Q: What does HSE06-D3(BJ)//r2SCAN+rVV10 with a CCSD(T) cluster correction give for the etch step (*Ge)(*Si)SiCl2 + Cl(g) → (*Si)SiCl3 + *Ge• (Cl• breaking the Si-Ge back bond, from the Si side; once the site has reacted with 1 Cl2) on (100)-(2×1) Si0.5Ge0.5 with one Cl on each dimer atom (1.22 nm² cell) (remark: not checked against measurements; includes the strain of a crowded layer; one random arrangement of the alloy; without the halogen atom's spin-orbit coupling)?
A: The adsorption energy E_ads prior to reaction, with negative values for exothermic adsorption is -0.20 eV.

Q: What does LAK + Boltzmann transport with a constant relaxation time give for Pt3Sb2 (space group Ibam) (r2SCAN structure, axes c < a < b) (remark: the same calculation in r2SCAN missed its lab check on Hall coefficients for a constant mean free path; the mean Hall coefficient's sign depends on the scattering that is assumed)?
A: The ordinary Hall coefficient for B ∥ a and ωcτ ≪ 1 at 295 K (RH < 0 for electrons) is 2.65 ×10⁻¹⁰ m³/C, the low-field ordinary Hall constant at 295 K for a field applied along the b direction (positive if hole-like) is 2.08 ×10⁻¹⁰ m³/C, the normal Hall coefficient at 295 K in a weak magnetic field parallel to c (negative for n-type conduction) is 1.25 ×10⁻¹⁰ m³/C and the directionally averaged low-field Hall coefficient R0 at T = 295 K is 1.99 ×10⁻¹⁰ m³/C.

Q: What does RPBE-D3//r2SCAN+rVV10 give for AlMe3 adsorbed on AlN(0001), with OH on three in four of the top Al atoms and H2O on the rest (coverage 1.00 per nm², intact) (remark: not checked against measurements; the slab has an unscreened polarization field; the surface is metastable, as it has a lower form)?
A: The E(adsorbate/surface) − E(surface) − ½E(Al2Me6) is -0.60 eV.

Task: estimate the RPBE result for a substitutional copper atom (CuNb) in bcc niobium (remark: the same calculation in PBEsol missed its lab check).
Answer: elastic dipole P, with Pij = P δij (positive for expansion of the host) -5.4 eV

Task: estimate the rev-vdW-DF2 result for adsorbed SiH3(NiPr2) on bare W(110) (coverage 0.88 per nm², reacted: split into SiC6H16N (on W) and H (on W), 1 C-H bond opened) (remark: the same calculation in r2SCAN+rVV10 missed its lab check; other products may be lower).
Answer: adsorption energy of the reacted state relative to the gas-phase molecule (negative if exothermic) -3.84 eV

Q: What does r2SCAN give for substitutional Si on the Ta site in amorphous TaN (mean over sites) (remark: not checked against measurements; a learned potential made the glass; some hops don't start from their lowest state; sites were chosen for an easy hop of the host's atom)?
A: The solute–vacancy binding energy for an adjacent Ta vacancy (positive = attraction) is 0.28 eV, the ΔE‡ for the hop into a neighboring Ta vacancy is 0.56 eV and the difference in vacancy-mediated diffusion activation energy from Ta self-diffusion, taken as barrier difference less vacancy binding energy is -1.32 eV.

Task: estimate the PBEsol ΔSCF on r2SCAN+rVV10 geometries result for a C atom (in C6O6W; bonded to O and W, and to N of the surface) of reacted W(CO)6 (inserted into a surface Si-N bond) on amorphous Si3N4 (NH2: 4.3 nm⁻², NH: 4.3 nm⁻²) (coverage 0.86 per nm²) (remark: its lab check passed, but had no case like this; one small patch, and a learned potential made the glass; the surface is metastable, as it has a lower form; other products may be lower; less sure, as electrons probably drifted into a level that the hole pulls down).
Answer: C 1s core-level binding energy (CLBE, from the surface's pre-adsorption vacuum level, aligned to one measured peak) 290.43 eV

Task: estimate the optB88-vdW//rev-vdW-DF2 result for CNH2_ads → NH2_ads + C_ads on TiSi2(131) (C54 structure, Si/Ti termination, a < b < c) (remark: the same calculation in rev-vdW-DF2 missed its lab check; the surface itself rearranges).
Answer: energy barrier for the surface reaction from the adsorbed initial state 0.99 eV

Task: estimate the PBEsol ΔSCF on r2SCAN+rVV10 geometries result for a Co atom (bonded to 5 C and Co, and to 2 Al and Ru of the surface) of intact adsorbed dicobalt hexacarbonyl tert-butylacetylene on bare RuAl(110) (coverage 1.00 per nm²) (remark: not checked against measurements; at best metastable, as a reacted form is lower; less sure for a transition metal in a compound).
Answer: core-level Co 2p3/2 binding-energy shift (relative to Co bonded to 5 C and Co in gaseous CCTBA, after adding the adsorbate-free surface's work function) -2.92 eV

Task: estimate the r2SCAN result for an O atom (bonded to 3 In and 1 Zn; 3.34 Å from the defect) at an O vacancy (charge +2; the missing O was bonded to 1 In and 2 Ga; nearest metals Ga at 2.2 Å, In at 2.3 Å, Ga at 2.4 Å, Ga at 3.4 Å and Zn at 3.5 Å) in amorphous multicomponent oxide with In, Ga and Zn cations in a mole ratio of 2:3:1 (remark: not checked against measurements; a learned potential made the glass; without the cell's charged background, about 0.2 eV higher per unit of positive charge; with the core hole its sign may differ).
Answer: O 1s binding energy shift in the initial-state approximation, relative to the O mean in the pristine film 0.89 eV and O 1s BE shift (initial state only, same atom, defective minus pristine) 0.32 eV

Q: What does PBE0-D3(BJ)/SMD//B3LYP-D4 give for Ge–Sn bond cleavage in GeF3-SnH3 (a cluster model of GeSn) by HF in aqueous solution (3 further explicit waters, etchant at 1 mol/L, associative path) (remark: this method missed its lab check; the change with temperature is unreliable)?
A: The log10 of the per-bond transition state theory rate in s⁻¹ at 80 °C in 1 M etchant is -15.8.

Task: estimate the PBEsol ΔSCF on HSE06 geometries result for an Al atom (bonded to 4 O at 1.73 to 1.80 Å; 4.6 Å into the amorphous Al2O3 from the interface at the Ga face (0001) of Al0.25Ga0.75N) in a stack of Al2O3 layer on the (0001) surface of Al0.25Ga0.75N (remark: atoms' shifts narrowly missed their lab check; one small model of the interface; the glass has partly ordered; the frozen core made Al's shifts 12% off in test molecules; includes this model's interface dipole).
Answer: Al 2p XPS peak shift toward higher binding energy from the average position inside the Al0.25Ga0.75N 1.16 eV, Al 2p BE shift due to initial-state effects, relative to the average BE inside the Al0.25Ga0.75N 0.38 eV and final-state contribution to the Al 2p core-level shift relative to the mean line inside the Al0.25Ga0.75N 0.78 eV